Computed values

1T-TiSe2 (P-3m1), -0.75% uniaxial strain along [1-100] | MS2 | density of states within about 0.2 eV of the Fermi energy: 0.222 states/eV per atom | average electron speed at the Fermi level: 3.396 10⁵ m/s
Pb4ZnS5 (I4) | PET-OMAD-S (machine-learned potential) | E_form: -0.5 eV per atom
Cu4ZnHgSn2Se6Te2 (Cm, monoclinic), +3% [010] uniaxial strain | hybrid DFT (HSE06) | calculated smallest direct gap: 0.370 eV
Ta2Ni3PdAu2 (I2_12_12_1, orthorhombic) | hybrid DFT (HSE06) (remark: doubtful: it includes the strain energy of another functional's geometry) | E_form: -0.2 eV per atom
Ti4TaCrC4 (P3m1) | DFT (PBEsol) | V/N: 12 Å³ per atom
Cd2Sn2HgTe5 (P-1, triclinic) | DFT (PBEsol) | V/N: 28 Å³ per atom
IrGe (F-43m, cubic) | hybrid DFT (HSE06) | B0: 140 GPa
InGaAlS3 (Cm, monoclinic) | rev-vdW-DF2 | V/N: 23 Å³ per atom